Calculated properties

| Crystal | Case | Theory | Remark | Result |
|---|---|---|---|---|
| clean (100) facet of the cubic polymorph of TaN (distorted structure) | surface Ta atom (bonded to 5 N, and to Cl and W of the adsorbate; 0.4 Å below the adsorbate-free surface's top heavy atom; one of 2 alike) beside intact adsorbed WCl5, adsorbed at a surface density of 0.65 × 10¹⁴ per cm² | RPBE ΔSCF on r2SCAN+rVV10 geometries | its lab check passed, but had no case like this; the thin slab distorts; the surface is metastable, as it has a lower form; the slab is probably too thin, so it may be 0.4 eV off; its calibration, in a metal, may not carry over | core-level Ta 4f7/2 binding energy (from the Fermi level, calibrated to one measured line) 23.90 eV |
| Ta(110) (clean surface) | surface Ta atom (bonded to H and 10 Ta; level with the adsorbate-free surface's top heavy atom; one of 4 alike) beside the adsorbed product of the step SiH3* → SiH2* + H* (earlier: SiH4 dissociates at its bond to H), adsorbed at a surface density of 0.81 × 10¹⁴ per cm² | RPBE ΔSCF on r2SCAN+rVV10 geometries | its lab check passed, but had no case like this; the product may have lower forms | core-level Ta 4f7/2 binding energy (from the Fermi level, calibrated to one measured line) 21.89 eV; core-level Ta 4f7/2 binding-energy shift (relative to the substrate's own line) 0.32 eV |